Crystal, Space group, Case, Method, Remark, Result
β-PbO2, P42/mnm, +3% biaxial strain in the (001) plane, PBEsol, -, "energy relative to the unstrained cell 10.71 meV/atom; mean in-plane stress, positive in tension 4.182 GPa"
ordered In₀.₆₂₅Al₀.₃₇₅P₀.₅Sb₀.₅, R3m, +0.8% (0001) biaxial strain, PET-OMat-S+D3(BJ) (machine-learned potential), -, "energy relative to the unstrained cell 1.147 meV/atom; mean in-plane stress, positive in tension 0.819 GPa"
Al₃Ga₄P₃Sb₄, R3m, +0.8% (0001) biaxial strain, SevenNet-0 (machine-learned potential), -, "energy relative to the unstrained cell 0.855 meV/atom; mean in-plane stress, positive in tension 0.655 GPa"
InTi₂N, R3m, -1.5% (112̄0) biaxial strain, PET-OMAD-S (machine-learned potential), -, "energy relative to the unstrained cell 5.614 meV/atom; mean in-plane stress, positive in tension -4.329 GPa"
CuAg, P4/mmm, uniaxial [110] strain of -2.25%, PET-OMat-S (machine-learned potential), -, "energy relative to the unstrained cell 1.033 meV/atom; uniaxial stress, positive in tension -0.982 GPa"
CS14, R-3m, +1.5% biaxial strain in the (0001) plane, PET-OMAD-S+D3(BJ) (machine-learned potential), -, "energy relative to the unstrained cell 0.794 meV/atom; mean in-plane stress, positive in tension 0.361 GPa"
AuAg₂Pt₃Mg₆Ba₃, Fmm2, "+3% (010) biaxial strain, out-of-plane dimension fixed", r2SCAN, -, "energy relative to the unstrained cell 15.12 meV/atom; mean in-plane stress, positive in tension 3.045 GPa"
Ba3SrNb2O9, P-3m1, "+2.4% uniaxial strain along [11-20], other dimensions held", r2SCAN, -, "energy relative to the unstrained cell 4.884 meV/atom; uniaxial stress, positive in tension 4.483 GPa"
CdCu₂GeTe₄, I4̄2m, "+2.4% (001) biaxial strain, out-of-plane dimension fixed", PBEsol, -, "energy relative to the unstrained cell 10.79 meV/atom; mean in-plane stress, positive in tension 2.527 GPa"
r-BN, R3m, +4.5% shear strain between [1-100] and [11-20], GFN1-xTB (tight binding), -, energy relative to the unstrained cell 17.53 meV/atom; shear stress 13.50 GPa
AlCo₂Ta, Fm3̄m, +2% (110) biaxial strain, PBEsol, doubtful, energy relative to the unstrained cell 12.16 meV/atom
güggenite (Cu₂MgO₃), -, uniaxial [100] strain of +1%, r2SCAN, -, "energy relative to the unstrained cell 0.765 meV/atom; uniaxial stress, positive in tension 2.853 GPa"
CaMgCo4, F-43m, +1.5% uniaxial strain along [001], LDA, -, "energy relative to the unstrained cell 0.678 meV/atom; uniaxial stress, positive in tension 1.513 GPa"
SnPSe, Pnna, -1% (001) biaxial strain, rev-vdW-DF2, -, "energy relative to the unstrained cell 1.193 meV/atom; mean in-plane stress, positive in tension -0.690 GPa"
CaH₂, Fm3̄m, +0.5% (001) biaxial strain, r2SCAN, -, "energy relative to the unstrained cell 0.137 meV/atom; mean in-plane stress, positive in tension 0.552 GPa"
GaAlAu₂Ba, Pmm2, shear strain of +1.2% between the [010] and [001] directions, MACE-MPA-0 (machine-learned potential), -, energy relative to the unstrained cell 0.294 meV/atom; shear stress 0.337 GPa
Sn8GePb7, P-4, -2.4% biaxial strain in the (110) plane, PET-MAD-S 1.6 (machine-learned potential), -, "energy relative to the unstrained cell 9.249 meV/atom; mean in-plane stress, positive in tension -1.655 GPa"
ramsdellite TiO2, Pnma, -1.2% uniaxial strain along [001], PBEsol, -, "energy relative to the unstrained cell 0.353 meV/atom; uniaxial stress, positive in tension -0.829 GPa"
CoTa₂, I4/mcm, uniaxial [110] strain of -3%, r2SCAN, -, "energy relative to the unstrained cell 7.700 meV/atom; uniaxial stress, positive in tension -4.945 GPa"
Li2SrNb2O7, I4/mmm, -1% biaxial strain in the (001) plane, r2SCAN, -, "energy relative to the unstrained cell 2.612 meV/atom; mean in-plane stress, positive in tension -3.442 GPa"
ordered Sc₀.₇₅Al₀.₂₅N, P2/m, -0.75% (100) biaxial strain, PET-OMAD-S (machine-learned potential), -, "energy relative to the unstrained cell 1.847 meV/atom; mean in-plane stress, positive in tension -3.722 GPa"
ordered Zr₃Mo₀.₅W₀.₅N₆, Cm, uniaxial [010] strain of +0.5%, PBEsol, -, "energy relative to the unstrained cell 0.278 meV/atom; uniaxial stress, positive in tension 1.624 GPa"
BiTiBaNaO₆, F4̄3m, -1% (001) biaxial strain, r2SCAN, -, "energy relative to the unstrained cell 3.130 meV/atom; mean in-plane stress, positive in tension -3.506 GPa"
Ga₄Ca₂Na, Immm, -0.75% (100) biaxial strain, PBEsol, doubtful, energy relative to the unstrained cell 0.780 meV/atom